Computed values

Within r2SCAN meta-GGA, an O atom (bonded to 1 In, 1 Ga and 1 Zn; 3.91 Å from the defect) at an O vacancy holding one H (charge -1; as H on metal; the missing O was bonded to 2 In and 1 Ga; nearest metals In at 1.9 Å, In at 2.5 Å, Ga at 3.1 Å, Ga at 3.7 Å and Ga at 3.8 Å) in a-InGaZnO4 (remark: not checked against measurements; a learned potential made the glass; it may ionize in a larger cell; metals trap two of the electrons, and in HSE06 such forms are almost never as stable as charge +1; without the cell's charged background, about 0.2 eV higher per unit of positive charge; with the core hole its sign may differ) is found to have an initial-state O 1s binding energy relative to the average for oxygen in the defect-free film of -0.92 eV and an O 1s BE shift (initial state only, same atom, defective minus pristine) of -0.04 eV.